DFT results

crystal  space group  case  theory  energy of a vacancy of O with the RPA's correction [eV]
monoclinic InGaO3  C2/m  neutral O vacancy  r²SCAN+rVV10 with the RPA's correction  4.48
ilmenite-type ZnGeO3  R-3  neutral O vacancy  r²SCAN with the RPA's correction  5.04
MgMnAlO4  #74  neutral V_O  r²SCAN with the RPA's correction  4.79
CrIrO4  #65  neutral V_O  r²SCAN with the RPA's correction  3.69
Ca6HfO8  #225  neutral V_O  r²SCAN with the RPA's correction  7.30
Ca3LaMn2O8  #38  neutral V_O  r²SCAN with the RPA's correction  3.94
wolframite-type MgWO4  P2/c  neutral O vacancy  r²SCAN with the RPA's correction  5.60
zircon-type scandium vanadate  #141  neutral v_O  r²SCAN with the RPA's correction  5.19
NiGeO3  #148  neutral V_O  r²SCAN+U with the RPA's correction  5.02
barium arsenate  #166  neutral V_O  r²SCAN with the RPA's correction  3.22
ZnBeO2  #122  neutral V_O  r²SCAN with the RPA's correction  5.51
calcite-type gallium borate  -  neutral V_O  r²SCAN with the RPA's correction  6.48
Cu3Mn3O8  C2/m  neutral O vacancy  r²SCAN with the RPA's correction  2.62
Ti6O7  #12  neutral V_O  r²SCAN with the RPA's correction  5.73
niobium monoxide  #221  neutral V_O  r²SCAN with the RPA's correction  5.97
PbTcO3  Imma  neutral O vacancy  r²SCAN with the RPA's correction  4.37